First-principles data

Formula	Space group	Method	Result
SrMn2O6	P-31m, #162	r²SCAN+U	mean Bader atomic volume of strontium 17.4 Å^3; mean Bader atomic volume of manganese 6.3 Å^3; mean Bader atomic volume of oxygen 13.8 Å^3
Ag3Fe(CN)6	P-31m	r2SCAN	mean Bader atomic volume of silver 23.1 Å^3; mean Bader atomic volume of iron 7.8 Å^3; mean Bader atomic volume of carbon 11.0 Å^3; mean Bader atomic volume of nitrogen 20.6 Å^3
ScTi3Rh4	P4/mmm	r2SCAN	mean Bader atomic volume of scandium 9.7 Å^3; mean Bader atomic volume of titanium 9.7 Å^3; mean Bader atomic volume of rhodium 20.6 Å^3
Li2CaGeCl6	C2/c, #15	r²SCAN+rVV10	mean Bader atomic volume of lithium 3.7 Å^3; mean Bader atomic volume of calcium 13.1 Å^3; mean Bader atomic volume of germanium 17.3 Å^3; mean Bader atomic volume of chlorine 34.0 Å^3
titanium(IV) selenide	R-3m, #166	r²SCAN+rVV10	mean Bader atomic volume of titanium 9.5 Å^3; mean Bader atomic volume of selenium 29.3 Å^3
CaAuSi	Pnma, #62	r2SCAN	mean Bader atomic volume of calcium 13.1 Å^3; mean Bader atomic volume of gold 27.2 Å^3; mean Bader atomic volume of silicon 19.8 Å^3
Ca4GeP4	P42/nmc, #137	r2SCAN	mean Bader atomic volume of calcium 14.3 Å^3; mean Bader atomic volume of germanium 14.9 Å^3; mean Bader atomic volume of phosphorus 35.2 Å^3
YHgTe2	P-1, #2	r²SCAN+rVV10	mean Bader atomic volume of yttrium 16.4 Å^3; mean Bader atomic volume of mercury 31.4 Å^3; mean Bader atomic volume of tellurium 43.3 Å^3
Sc2Ni8P	Amm2	r2SCAN	mean Bader atomic volume of scandium 10.7 Å^3; mean Bader atomic volume of nickel 12.9 Å^3; mean Bader atomic volume of phosphorus 15.3 Å^3
tetragonal tungsten bronze Sr3Nb5O15	-	r2SCAN	mean Bader atomic volume of strontium 17.1 Å^3; mean Bader atomic volume of niobium 9.1 Å^3; mean Bader atomic volume of oxygen 14.0 Å^3
Ni5AuGa4	P4/mmm, #123	r2SCAN	mean Bader atomic volume of nickel 11.7 Å^3; mean Bader atomic volume of gold 17.6 Å^3; mean Bader atomic volume of gallium 11.7 Å^3
SrIn4Ga3	P4/mmm, #123	r2SCAN	mean Bader atomic volume of strontium 21.5 Å^3; mean Bader atomic volume of indium 26.9 Å^3; mean Bader atomic volume of gallium 23.6 Å^3
Rb4MnS4	P42/nmc, #137	r²SCAN+rVV10	mean Bader atomic volume of rubidium 29.5 Å^3; mean Bader atomic volume of manganese 10.7 Å^3; mean Bader atomic volume of sulfur 38.1 Å^3
AgAu2O4	I41/a	r2SCAN	mean Bader atomic volume of silver 15.7 Å^3; mean Bader atomic volume of gold 15.2 Å^3; mean Bader atomic volume of oxygen 11.2 Å^3
CeYH2Br4	P-6m2, #187	r²SCAN+rVV10	mean Bader atomic volume of cerium 18.7 Å^3; mean Bader atomic volume of yttrium 14.3 Å^3; mean Bader atomic volume of hydrogen 7.9 Å^3; mean Bader atomic volume of bromine 34.4 Å^3
SrPdCuAs2	P4/nmm, #129	r2SCAN	mean Bader atomic volume of strontium 17.9 Å^3; mean Bader atomic volume of palladium 19.5 Å^3; mean Bader atomic volume of copper 14.4 Å^3; mean Bader atomic volume of arsenic 22.2 Å^3